DFT results

formula	system	functional	remark	E$_a$,rev (from separately adsorbed products) [eV]
surface reaction Si$_2$H$_6$_ads → SiH$_3$SiH$_2$_ads + H_ads on Mo(110) with 4.5 × 10¹⁴ cm⁻² of preadsorbed N(CH$_3$)$_2$	1.12 nm² surface supercell	RPBE//rev-vdW-DF2	the layer rearranges into a higher form than its reference, and a lower one may exist; an adsorbed state may be short-lived; the saddle is mainly another motion than the bond's breaking	2.65